According to r²SCAN+rVV10, a substrate-free HfO2 film 6 cation layers thick, cut parallel to the (100) plane of the non-polar Pbcn crystal (indexed on a 4.9 × 5.7 × 5.2 Å cell, with 1 H2O taken up on each face per 30 Å² cell) (remark: not checked against measurements) has a mean bond length of OH bound to 2 cations (at the surface) of 2.11 Å and a mean Bader charge of OH bound to 2 cations (at the surface) of -0.67 e.

According to r²SCAN+rVV10, a free-standing (001) film of 6 cation layers cut from polar orthorhombic (Pca21) ZrO2 (polar axis c, 1×2 cell, with 1 × (OH⁻ added on the positive face and H⁺ added on the negative face) per 53 Å² cell) (remark: not checked against measurements) has a mean bond length of OH bound to 2 cations (at the polarization's negative face) of 2.20 Å and a mean Bader charge of OH bound to 2 cations (at the polarization's negative face) of -0.71 e.